Computed values

Crystal; Case; Theory; Remark; Energy relative to the polar orthorhombic Pca2_1 phase [meV per formula unit]
Hf0.25Zr0.75O2:Si (3.12 cat%) in the monoclinic P21/c phase; no applied stress, one SQS realization with cell contents Zr24Hf7SiO64; HSE06 on r2SCAN+rVV10 geometries; not checked against measurements; -66.5
Y-V co-doped m-ZrO2 (P21/c), 3.12 cat% Y and 3.12 cat% V; no applied stress, one SQS realization with cell contents Zr30YVO64; DFT-LDA; not checked against measurements; -34.1
antipolar orthorhombic (Pbca) HfO2 with La on 12.5% of the cation sites and compensating vacancies on 3.12% of the O sites, with the dopants clustered on neighbouring sites; fully relaxed Hf28La4O62 supercell; DFT-LDA; "not checked against measurements; the polar phase is strongly distorted"; -15.0
centrosymmetric orthorhombic (Pbcn) HfO2 with Si dopants on 3.12% and Ce dopants on 3.12% of the metal sites; no applied stress, one SQS realization with cell contents Hf30SiCeO64; DFT (r2SCAN); not checked against measurements; 8.1
antipolar orthorhombic (Pbca) ZrO2 with Al on 6.25% of the cation sites and compensating vacancies on 1.56% of the O sites, with the dopants filling adjacent cation planes in turn, normal to the polar phase's b axis; stress-free, Zr30Al2O63 cell; r2SCAN+rVV10; not checked against measurements; 2.1
(Al, Mo)-codoped t-Hf0.5Zr0.5O2 (P42/nmc) with dopants on 12.5% and 6.25% of cation sites, respectively; no applied stress, one SQS realization with cell contents Hf13Zr13Al4Mo2O64; r2SCAN+rVV10; "this method missed its lab check; the tetragonal cell is distorted, and is tetragonal only on average"; -47.9
tetragonal (P42/nmc) Hf0.5Zr0.5O2 with Ge on 3.12% of the cation sites and Ce on 3.12% of the cation sites; stress-free, one quasi-random Hf15Zr15GeCeO64 cell; DFT (PBEsol); the same calculation in r2SCAN+rVV10 missed its lab check; 14.2
monoclinic (P21/c) ZrO2 with Y on 12.5% of the cation sites and W on 6.25% of the cation sites; stress-free, one quasi-random Zr26Y4W2O64 cell; HSE06 on r2SCAN+rVV10 geometries; not checked against measurements; -50.3